{"formula": "W3FeB3", "sg": "Cmcm", "case": "(131)-oriented surface", "xc": "r²SCAN", "surface formation energy [J m-2]": 3.19}
{"formula": "NbO(AsO4)", "sg": "P21/c", "xc": "r²SCAN", "mass density [g cm⁻³]": 3.91, "energy above the lowest-energy combination of other phases [meV atom⁻¹]": -47, "atomization energy per atom [eV per atom]": 5.47}
{"formula": "MgNi4Sb2", "sg": "I4/mcm", "xc": "r²SCAN", "calculated VBM–CBM gap [eV]": 0.00}
{"formula": "alpha-CuV2O6", "case": "(100)-oriented surface", "xc": "r2SCAN+U+rVV10", "surface formation energy [J m-2]": 0.84}
{"formula": "Ag6BiV5F36", "sg": "C2/m", "case": "spin polarization neglected", "xc": "r²SCAN", "mean atomic volume [Å3/atom]": 15.6}
{"formula": "Sc6Ta3C6S2Br", "sg": "P-3m1", "xc": "PBEsol", "bulk modulus K [GPa]": 169}
{"formula": "ZnGaSbTe", "sg": "Pmm2", "xc": "r2SCAN+rVV10", "E_f [eV per atom]": -0.30}
{"formula": "TaMoTe4", "sg": "Pmn21", "xc": "r2SCAN+D4", "total magnetic moment per atom [μB per atom]": 0.00}
{"formula": "Si2O4Se", "sg": "R-3m", "xc": "r²SCAN", "mass density [g cm⁻³]": 2.54, "energy above the lowest-energy combination of other phases [meV atom⁻¹]": 42, "atomization energy per atom [eV per atom]": 5.84}
{"formula": "ordered In1.75Ga0.25O3", "sg": "R-3", "xc": "HSE06", "calculated minimum direct energy gap [eV]": 2.80, "calculated Eg (with SOC) [eV]": 2.80}
{"formula": "Pd2Se3", "sg": "Pmmn", "xc": "r2SCAN+rVV10", "E_f [eV per atom]": -0.31}
{"formula": "Mg2CdTeSe2", "sg": "Cmc21", "xc": "the study of doping limits (r2SCAN+rVV10, against HSE06's band edges)", "n-type doping limit below the CBM [eV]": -0.08, "p-type Fermi-level pinning energy above the valence-band maximum [eV]": 0.13, "larger of the n-type and p-type doping limits [eV]": 0.13}
{"formula": "FrScO2", "sg": "P4/nmm", "case": "(001)-oriented surface", "xc": "r2SCAN+rVV10", "surface formation energy [J m-2]": 0.18}
{"formula": "α-Ta2C", "sg": "P-3m1", "case": "(01-12)-oriented surface", "xc": "r²SCAN", "surface formation energy [J m-2]": 3.15}
{"formula": "arsenopyrite-type RuSbTe", "sg": "P21/c", "xc": "r2SCAN+rVV10", "bulk modulus K [GPa]": 123}
{"formula": "(AsH3)(H2S)3(As4S4)4", "sg": "P1", "xc": "r2SCAN+rVV10", "modulus of rigidity (G) [GPa]": 4, "tensile modulus [GPa]": 11}